Simulation summary

| compound | space group | case | method | remark | result |
|---|---|---|---|---|---|
| HP3-silicon disulfide | - | -0.8% biaxial strain in the (110) plane | M06 | - | computed band gap 5.01 eV |
| LaNaO2 | R-3m | on the lattice of LaCuO2 | DFT (PBEsol) | - | lowest optical phonon at the zone centre (negative if imaginary) -161.4 cm⁻¹ |
| YPd2Al | P63/mmc | +3.38% shear strain between [11-20] and [1-100] | DFT (r2SCAN) | - | density of states within about 0.2 eV of the Fermi level 0.545 states/eV per atom; energy relative to the unstrained cell 2.205 meV/atom; shear stress 1.153 GPa |
| pyrite-type GeN2 | - | at 20 GPa | AM05 | - | mean electronic relative permittivity 6.628; long-wavelength refractive index (mean over directions) 2.574; birefringence (extraordinary less ordinary index) 0.000 |
| SnSi9 | Imm2 | - | DFT (r2SCAN) | doubtful | mean electron mass 0.27 electron masses |
| Ba4As5P7 | P1 | - | DFT (PBEsol) | - | mean electron mass 0.59 electron masses |
| Co4Al2InGe | Pmmm | - | DFT (PBEsol) | - | volume 12.3 Å³ per atom |
| Ag4AsBa2Sb3Sr2 | #8 | - | DFT (r2SCAN) | - | volume 29.2 Å³ per atom |